Task: estimate the PBE0-D3(BJ)//ωB97X-D3(BJ) result for the reactant complex (RC) for the ligand-exchange reaction Sn(C2H5)Cl3 + Zn(C2H5)2 → Sn(C2H5)2Cl2 + Zn(C2H5)Cl in the gas phase (singlet) (remark: not checked against measurements).
Answer: H_rel (298 K, separated reactants as zero) -23.2 kJ/mol

Q: What does ωB97M-V/C-PCM//B3LYP-D4 give for the aqueous oxidation of the Ge-Si bond of GeH3-SiH3 (a cluster model of SiGe) by H2SO5 (3 further explicit waters, etchant at 1 mol/L, its parts already together, one-step oxidation) (remark: this method missed its lab check; the change with temperature is unreliable; ωB97M-V's barriers for Ge and SiGe are far above those from measured etch rates)?
A: The log10 of the per-bond transition state theory rate in s⁻¹ at 80 °C with 1 M preformed etchant complex is -10.9 and the log10 of the per-bond transition state theory rate in s⁻¹ at 130 °C with 1 M preformed etchant complex is -9.0.